HSE06 run on HfAuIn (F4̄3m), carriers: electrons finished: smallest HSE06 direct gap between the first and second conduction bands near the band edge (up to 5 eV) = 1.56 eV
r2SCAN run on Zn₂₄Se₆S₁₇ (I4̄m2) finished: formation energy from the elements = -0.90 eV per atom
r2SCAN run on Na₃BN₂(111̄) slab (P2₁/c) finished: surface energy σ = 0.57 J m-2
r2SCAN+rVV10 run on Cs₄PdTe₂Br₂ (Cmmm) finished: net magnetization = 0.00 Bohr magnetons per atom
r2SCAN run on Cs₂MgSi₄Te₈ (I4̄2m) finished: formation energy from the elements = -0.49 eV per atom
r2SCAN run on Sc₂CuIn (Fm3̄m) finished: bulk elastic modulus = 84 GPa
HSE06 run on thiogallate-type CdAl₂S₄ finished: calculated band gap = 3.95 eV; vs measured: band gap 4.2 eV (tetragonal, approximate)
r2SCAN+rVV10 run on MgZnBe2Se3S (Pm) finished: mean atomic volume = 19.7 Å3/atom
r2SCAN run on Ca12CuMg5Ir6O36 (P-1) finished: mass density = 5.80 g/cc, formation energy ΔE_cp relative to the most competing phases = 7 meV/atom, atomisation energy per atom = 5.26 eV per atom
r2SCAN run on RbZr4TaO2N4 (P-6m2) finished: calculated band gap = 0.00 eV
r2SCAN+U run on CuBe₄AlO₆ (P6₃/mmc) finished: formation energy from the elements = -2.82 eV per atom
r2SCAN run on CoGa₂N₃(116) slab (P4̄m2) finished: work function = 4.89 eV